{"compound": "LuGaYN3", "space_group": "Imm2", "system": "at 12 GPa", "method": "HSE06@PBE", "computed band gap [eV]": 2.17}
{"compound": "TiSiO4", "space_group": "No. 3", "method": "PW91", "computed band gap [eV]": 3.86}